DFT results

Task: estimate the r²SCAN result for NiSiP4 [P2/m].
Answer: K_0 129 GPa

Task: estimate the r²SCAN result for K₂(AsF₆)F [Cmcm, No. 63].
Answer: theoretical density 2.75 g cm⁻³, ΔE vs. competing phases 89 meV/atom and cohesive energy per atom 3.68 eV per atom